Ca2CdO6S [R-3, #148] / DFT-HSE06 / E_form: -1.81 eV atom⁻¹